First-principles data

vdW-DF-cx predicts that Pd₂Ni₃In₂ (C2/m, no. 12) (+1.5% shear deformation between [100] and [010]) has a density of states within about 0.2 eV of the Fermi level of 0.718 states/eV per atom.
mTASK predicts that W₂CoAg (Pmm2, no. 25) (external pressure of 8 GPa) has a density of states within about 0.2 eV of the Fermi level of 0.697 states/eV per atom and a mean Fermi velocity of 3.683 10⁵ m/s.
OFR2 predicts that VTiSe₃Te (Cm, no. 8) (remark: doubtful) has a density of states within about 0.2 eV of the Fermi level of 0.453 states/eV per atom.
GGA-PBEsol gives CrCo (Pnma, no. 62) a density of states within about 0.2 eV of the Fermi level of 1.168 states/eV per atom and an energy relative to the P4/mmm structure of 40.63 meV/atom.
HSE06 gives Y₃Pt₂Ni₃ (P-62m, no. 189) a density of states within about 0.2 eV of the Fermi level of 0.257 states/eV per atom.
AM05 gives Au (Fm-3m, no. 225) (biaxially strained by +0.75% in the (111) plane) a density of states within about 0.2 eV of the Fermi level of 0.291 states/eV per atom and a mean Fermi velocity of 13.24 10⁵ m/s.
HSEsol predicts that SrCuMnGe₂ (I-4m2, no. 119) (+3% [001] uniaxial strain, lateral dimensions fixed) has a density of states within about 0.2 eV of the Fermi level of 0.227 states/eV per atom, a spin polarisation near the Fermi level of 24.31 % and a largest spin moment on one atom of 4.233 μB.
BEEF-vdW predicts that Sr2RuCuZn6 (C2/m) has a density of states within about 0.2 eV of the Fermi level of 0.471 states/eV per atom.
LDA predicts that Ag3CuSn2 (Amm2) has a density of states within about 0.2 eV of the Fermi level of 0.288 states/eV per atom.
r²SCAN gives SrIr₃Ga₂ (P6/mmm, no. 191) (+1.12% shear deformation between [1-100] and [11-20]) (remark: doubtful) a density of states within about 0.2 eV of the Fermi level of 0.464 states/eV per atom.
r²SCAN+rVV10 gives La₄Se₃ (R-3m, no. 166) a density of states within about 0.2 eV of the Fermi level of 0.879 states/eV per atom.
r²SCAN gives ZrNbW (Imma) (on the lattice of ZrVW) a density of states within about 0.2 eV of the Fermi level of 0.838 states/eV per atom.